compound, space group, system, method, hole mass (harmonic mean over directions) [m_e]
HfZrS₄, P2₁/m, "nanosheet, 2 layers thick", PBE+D3(BJ), 0.263
YGaAl₂O₆, R3, -, revPBE, 2.161